First-principles data

At the r²SCAN level, rhombohedral Ga$_3$Al$_4$P$_6$Sb (R3m, rhombohedral) shows a calculated minimum direct band gap of 0.414 eV.
At the r²SCAN level, CsCl-type CoSi (Pm-3m) (-1% uniaxial strain along [111]) shows a net magnetic moment μ of 0.46 Bohr magnetons per atom.
According to PBEsol, trigonal BaSrCo$_4$O$_8$ (P-3, trigonal) (uniaxial strain ∥ [0001]: +1.5%) has a cell parameter a of 5.234 angstrom, a c-axis lattice parameter of 8.243 angstrom, a ρ$_{calc}$ of 4.998 g/cc, an average nearest-neighbor distance of 1.940 angstrom, a min. Sr–1NN distance of 2.499 angstrom and a maximum first-shell bond length around strontium of 2.499 angstrom.
At the MACE-MPA-0 (machine-learned potential) level, tetragonal ordered Cs$_{0.5}$K$_{1.5}$S (I-42d, tetragonal) shows a Hill shear modulus of 7.98 GPa, an aggregate Young's modulus Y (VRH) of 20.58 GPa, a highest Γ-point phonon frequency of the simulation cell of 176.6 cm-1, an energy relative to the P-4m2 ordering of -3.641 meV/atom, a ν (Hill average) of 0.289 and a longitudinal wave velocity of the polycrystalline aggregate of 3.430 km/s.